{"compound": "La4Pt3Sn", "space_group": "#25", "system": "119Sn Mössbauer parameters", "method": "DFT-r2SCAN", "isomer shift against CaSnO3 or SnO2 (Sn) [mm/s]": 1.97, "quadrupole splitting (Sn) [mm/s]": 0.60, "field gradient Vzz (Sn) [×10²¹ V/m²]": -7.18, "field gradient's asymmetry (Sn)": 0.13}